Calculated properties

an isolated slab with 6 metal-atom layers built from bulk P42/nmc HfO2 in the (101) orientation (indexed on a 3.6 × 3.6 × 5.2 Å cell, bare, doped with 1 Ta for Hf and 1 N for O per 45 Å² cell, dopants in the outermost cation layer) was studied in PBEsol on r2SCAN+rVV10 geometries (remark: the same calculation in r2SCAN+rVV10 missed its lab check; the doped film is only metastable; the doped film is only metastable with the dopants in the middle), where its segregation energy from the film's middle (negative if favorable) equals -0.403 eV per Ta.